Calculated properties

TS1 for aqueous H₃PO₄-assisted Ge–Si hydrolysis of the SiGe model cluster GeH(OH)₂-SiH₃, 3 further explicit waters, etchant at 1 mol/L, direct path with no adduct; at this point: Ge-O forms, Ge-Si breaks and H transfer by ωB97M-V/SMD//B3LYP-D4 → Wiberg bond order (WBO) of the germanium–silicon bond to the leaving group 0.17, intrinsic atomic orbital (IAO) charge on the Ge center 1.45 e, leaving Si atom charge (IAO) -0.26 e, Wiberg index of the developing Ge···O bond 0.70
the first transition state in the aqueous oxidation of the Ge-Si bond of Ge(OH)2-Si on an edge of a ten-atom cage cut from silicon and capped with H, as on a (100) face, with Si elsewhere (a cluster model of SiGe) by peracetic acid, 3 further explicit waters, etchant at 1 mol/L, multistep oxidation; at this point: Si-O forms by ωB97M-V/SMD//B3LYP-D4 → Wiberg bond order (WBO) of the germanium–silicon bond to the leaving group 0.94, intrinsic atomic orbital (IAO) charge on the Ge center 0.85 e, leaving Si atom charge (IAO) 0.14 e
the second transition state in the aqueous oxidation of the Ge-Si bond of GeH(OH)2-SiH3 (a cluster model of SiGe) by H2O2, 3 further explicit waters, etchant at 1 mol/L, multistep oxidation; at this point: Ge-Si breaks by ωB97M-V/SMD//B3LYP-D4 → Wiberg bond order (WBO) of the germanium–silicon bond to the leaving group 0.38, intrinsic atomic orbital (IAO) charge on the Ge center 0.69 e, leaving Si atom charge (IAO) 0.84 e
the third transition state in the aqueous oxidation of the Ge-Si bond of GeH(OH)2-SiH3 (a cluster model of SiGe) by H2SO5, 3 further explicit waters, etchant at 1 mol/L, its parts already together, multistep oxidation; at this point: Ge-O forms, O-O breaks and 3 H transfers by ωB97M-V/SMD//B3LYP-D4 → Wiberg bond order (WBO) of the germanium–silicon bond to the leaving group 0.14, intrinsic atomic orbital (IAO) charge on the Ge center 0.68 e, leaving Si atom charge (IAO) 0.93 e, Wiberg index of the developing Ge···O bond 0.18
the first intermediate in the aqueous oxidation of the Ge-Si bond of GeH2(SiH3)-SiH3 (a cluster model of SiGe) by H2O2, 6 further explicit waters, etchant at 1 mol/L, multistep oxidation; at this point: with the bond whole by ωB97M-V/SMD//B3LYP-D4 → Wiberg bond order (WBO) of the germanium–silicon bond to the leaving group 0.93, intrinsic atomic orbital (IAO) charge on the Ge center 0.01 e, leaving Si atom charge (IAO) 0.54 e